DFT results

With DD-PBE0 on HSE06 geometries, we obtain for Os<sub>Si</sub> in alpha-quartz SiO<sub>2</sub> (charge +1, spin 1/2, about C2 symmetry, nucleus: Os with 4 O at 1.80 to 1.83 Å, part of the defect and with the most spin) (remark: transition-metal guests' couplings missed their lab check; the orbital term is left out, and may be large; the isotropic part lacks core polarization) a b(¹⁸⁹Os) (with A∥ = a + 2b) of -74.1 MHz. Calculations on Os<sub>i</sub> in diamond cubic Si (space group No. 227) (charge +1, spin 1/2, about D2d symmetry, nucleus: Os with 10 Si at 2.45 to 2.75 Å, part of the defect and with the most spin) with r²SCAN on HSE06 geometries (remark: transition-metal guests' couplings missed their lab check; sensitive to the k-mesh; the orbital term is left out, and may be large; the isotropic part lacks core polarization; in a test radical the isotropic part was over 25% off the all-electron value) yield a b(¹⁸⁹Os) (with A∥ = a + 2b) of 28.6 MHz.